DFT results

gas-phase reaction Ru(allyl)2(CO)2 → Ru(allyl)(CO)2 + allyl | a collision-limit estimate on r2SCAN-D4//PBE0-D3(BJ) (remark: not checked against measurements) | upper bound on log10(k∞/s⁻¹) at 200 °C -3.8 | upper bound on log10(k∞/s⁻¹) at 300 °C 0.5 | upper bound on log10(k∞/s⁻¹) at 400 °C 3.4
gas-phase reaction [GaH2Et]2 → 2 GaH2Et | a collision-limit estimate on PBE0-D3(BJ) (remark: not checked against measurements) | upper bound on log10(k∞/s⁻¹) at 200 °C 7.4 | upper bound on log10(k∞/s⁻¹) at 300 °C 9.5 | upper bound on log10(k∞/s⁻¹) at 400 °C 11.1
the gas-phase reaction InMe3(OH2) → InMe3 + H2O | a collision-limit estimate on PBE0-D3(BJ) (remark: not checked against measurements) | upper bound on log10(k∞/s⁻¹) at 200 °C 12.4
the gas-phase reaction TeCl(OSiMe3) → TeCl + OSiMe3 | a collision-limit estimate on r2SCAN-D4//PBE0-D3(BJ) (remark: not checked against measurements; spin-orbit coupling is treated only roughly) | upper bound on log10(k∞/s⁻¹) at 200 °C -10.5 | upper bound on log10(k∞/s⁻¹) at 300 °C -5.4 | upper bound on log10(k∞/s⁻¹) at 400 °C -1.9
gas-phase reaction [InCl2(NEt2)]2 → 2 InCl2(NEt2) | a collision-limit estimate on ωB97M(2)//PBE0-D3(BJ) (remark: not checked against measurements) | upper bound on log10(k∞/s⁻¹) at 200 °C -6.7 | upper bound on log10(k∞/s⁻¹) at 300 °C -1.8 | upper bound on log10(k∞/s⁻¹) at 400 °C 1.7
gas-phase reaction CF2Cl2 → CF2Cl + Cl | a collision-limit estimate on CCSD(T)//PBE0-D3(BJ) (remark: not checked against measurements) | upper bound on log10(k∞/s⁻¹) at 200 °C -19.1 | upper bound on log10(k∞/s⁻¹) at 300 °C -12.7 | upper bound on log10(k∞/s⁻¹) at 400 °C -8.2
the gas-phase reaction YCp3(CO) → YCp3 + CO | a collision-limit estimate on ωB97M(2)//PBE0-D3(BJ) (remark: not checked against measurements) | upper bound on log10(k∞/s⁻¹) at 200 °C 12.6
gas-phase reaction [ZnMe(SMe)]2 → 2 ZnMe(SMe) | a collision-limit estimate on ωB97M-V//PBE0-D3(BJ) (remark: not checked against measurements) | upper bound on log10(k∞/s⁻¹) at 200 °C 7.9 | upper bound on log10(k∞/s⁻¹) at 300 °C 9.9 | upper bound on log10(k∞/s⁻¹) at 400 °C 11.2